Calculated properties

r²SCAN+rVV10 predicts that orthorhombic CaSO4(010) covered by α-W(100) (remark: this method failed a lab check: work of separation) has a work of separation of 0.907 J/m².
r²SCAN+rVV10 gives tetragonal Si3Ge(112) [diamond structure (110)] covered by tetragonal CuAlS2(110) a work of separation of 1.90 J/m², a shortest distance across of 2.25 Å and an interface dipole of -0.202 eV.
r²SCAN+rVV10 predicts that trigonal SrMg2As2(0001) covered by hexagonal HfB2(10-11), fit 2 (remark: this method failed a lab check: work of separation) has a work of separation of 1.42 J/m².
r²SCAN+rVV10 gives hexagonal WC(10-10) covered by orthorhombic Nb3B4(001) a work of separation of 5.07 J/m², a shortest distance across of 2.04 Å and a contact potential of -1.39 eV.
r²SCAN+rVV10 gives cubic ScS(100) covered by α-Pt2Si(112) a work of separation of 1.98 J/m², a shortest distance across of 2.59 Å and a contact potential of 2.54 eV.
r²SCAN+rVV10 predicts that cubic CdTe(110) covered by cubic AgSbF6(110) has a work of separation of 0.600 J/m², a shortest distance across of 2.44 Å and an interface dipole of 1.27 eV.
r²SCAN+rVV10 gives cubic LaP(100) covered by face-centered cubic Ag(100), fit 2 (remark: this method failed a lab check: work of separation) a work of separation of 1.35 J/m².
r²SCAN+rVV10 predicts that rhombohedral RbTmS2(10-14) covered by trigonal ZrS2(0001) has a work of separation of 0.306 J/m², a shortest distance across of 3.24 Å and an interface dipole of 0.678 eV.
r²SCAN+rVV10 gives triclinic HfZrO4(001) [baddeleyite (001)] covered by orthorhombic GeSe(001) a work of separation of 0.493 J/m², a shortest distance across of 2.01 Å and an interface dipole of -0.00631 eV.
r²SCAN+rVV10 predicts that TaN(10-11) [P-6m2] covered by orthorhombic Ru4Si3(001), fit 3 has a work of separation of 4.82 J/m², a shortest distance across of 2.02 Å and a contact potential of 0.253 eV.
r²SCAN+rVV10 gives trigonal Sb2Te(0001) covered by cubic NiAl(110) a work of separation of 0.995 J/m², a shortest distance across of 2.46 Å and a contact potential of 0.541 eV.
r²SCAN+rVV10 predicts that cubic SrO(100) covered by rhombohedral KLaO2(10-14) has a work of separation of 1.33 J/m², a shortest distance across of 2.51 Å and an interface dipole of -0.239 eV.
r²SCAN+rVV10 gives hexagonal CdS(10-10) covered by tetragonal KN3(100) a work of separation of 0.342 J/m², a shortest distance across of 2.40 Å and an interface dipole of -1.18 eV.
r²SCAN+rVV10 predicts that rhombohedral Al2O3(0001) covered by phase III KNO3(11-20) has a work of separation of 1.08 J/m², a shortest distance across of 1.87 Å and an interface dipole of -0.701 eV.
r²SCAN+rVV10 gives tetragonal CuInSe2(110) covered by PbFCl-type LaSF(001) a work of separation of 0.637 J/m², a shortest distance across of 2.27 Å and an interface dipole of -0.307 eV.
r²SCAN+rVV10 gives cubic NbRuSb(110) covered by cubic SrO(100) a work of separation of 1.09 J/m², a shortest distance across of 1.97 Å and an interface dipole of -2.88 eV.